* Y<sub>3</sub>InN<sub>4</sub> (P3m1): r2SCAN net spin moment 0.0 μB/atom
* Y<sub>2</sub>ScNi<sub>2</sub>Bi<sub>5</sub> (P-4m2): r2SCAN+rVV10 net spin moment 0.0 μB/atom
* Ca<sub>2</sub>SnS<sub>4</sub> (I-42d): r2SCAN+rVV10 formation energy from the elements -1.6 eV per atom
* Ti<sub>3</sub>Fe<sub>4</sub>Ge (P4/mmm), double counting: fixed, bands: r2scan, kelvin: 600: r2SCAN+DMFT at 600 K with a fixed double counting magnetic-ion contribution to the states at the poorer edge of the DMFT gap (0 if there is no gap or a wide band sets it) 0.00 %
* HfNbNi2 (R3m): r2SCAN ρ<sub>calc</sub> 11.03 g/cc, E<sub>compound</sub> − E<sub>competing</sub> phases 73 meV atom⁻¹, cohesion energy 5.83 eV per atom, electronic density of states at the Fermi level N(E<sub>F</sub>) 0.86 per eV per atom
* CaMgGe<sub>2</sub> (Pnma): r2SCAN volume 23 Å^3/atom
* BaRu<sub>2</sub>O<sub>6</sub> (P-31m), (10-12) face: r2SCAN surface energy γ 0.8 J/m²
* Sn<sub>5</sub>Te<sub>4</sub> (P4/nmm): r2SCAN+rVV10 volume 31 Å^3/atom
* CuFeTeO<sub>5</sub>F (Pna2<sub>1</sub>): r2SCAN+U formation energy from the elements -1.4 eV per atom
* ordered SnTe<sub>0.5</sub>S<sub>0.5</sub> (R-3m), (10-11) face: r2SCAN+rVV10 (remark: perhaps lowered by a distortion) surface energy γ 0.3 J/m²
* In<sub>2</sub>B (C2): r2SCAN volume 22 Å^3/atom
* FeInSn<sub>2</sub> (P-3m1), NM calculation: r2SCAN formation energy from the elements 0.3 eV per atom